DFT results

| Formula | Space group | Functional | Result |
|---|---|---|---|
| La3Ag3Sb4 | I-43d | r2SCAN+rVV10 | average volume per atom 26.3 Å3/atom |
| C15H12N2OS | P-1 | r2SCAN+rVV10 | n-type DOS effective mass 5.2 mₑ; effective density of states in the conduction band at 300 K 3e+20 cm⁻³; energy separation between the two lowest conduction bands 0.02 eV; hole effective mass 4.1 mₑ; m*_DOS,h 4.6 mₑ; hole effective density of states (Nv) at 300 K 2.5e+20 cm⁻³ |
| Sr5BiAs2 | I4/mcm | r2SCAN+rVV10 | bulk-to-shear modulus ratio 1.33; longitudinal wave velocity 3.75 km/s; S-wave velocity V_S 2.30 km/s; average sound speed v_avg 2.54 km/s; Debye temperature (Θ_D) 234 K; minimum lattice thermal conductivity 0.45 W/(m·K) |
| trigonal silver cadmium scandium bromide AgCdScBr6 | P-31c, trigonal | HSE06 | calculated VBM–CBM gap 3.56 eV |